Computed values

monoclinic Cl6Cs2RbTb (#14); r²SCAN+rVV10; E(VB) − E(VB−1): 0.00 eV
Tl3PmDy2S6 (C2/m); r²SCAN+rVV10; E(VB) − E(VB−1): 1.05 eV
monoclinic Ca2Cs3PaSe6 (#12); r²SCAN+rVV10; E(VB) − E(VB−1): 0.03 eV
CsYZn2Cl8 (R-3); r²SCAN+rVV10; E(VB) − E(VB−1): 0.00 eV
trigonal F6GaNaZn (#163); r2SCAN; E(VB) − E(VB−1): 0.00 eV
GaInO3 II; r2SCAN; E(VB) − E(VB−1): 0.02 eV
cubic AlPtTcTi (#216); r2SCAN; E(VB) − E(VB−1): 0.00 eV
RaMoO4 (I41/a); r2SCAN; E(VB) − E(VB−1): 0.00 eV
rhombohedral Bi2GeS4 (#166); r²SCAN+rVV10; E(VB) − E(VB−1): 0.60 eV
orthorhombic AlTe6Y3 (#36); r²SCAN+rVV10; E(VB) − E(VB−1): 0.11 eV
monoclinic C15H16Cl4S2Sn (#15); r²SCAN+rVV10; E(VB) − E(VB−1): 0.18 eV
triclinic BrCl6K2Nb (#1); r²SCAN+rVV10; E(VB) − E(VB−1): 0.21 eV
monoclinic Ag2N4O8Pd (#14); r2SCAN; E(VB) − E(VB−1): 0.00 eV
NaCl-type barium monotelluride; r²SCAN+rVV10; E(VB) − E(VB−1): 0.00 eV
CsScS2 (R-3m); r²SCAN+rVV10; E(VB) − E(VB−1): 0.00 eV
W(PO4)2 (P-3m1); r²SCAN+rVV10; E(VB) − E(VB−1): 0.00 eV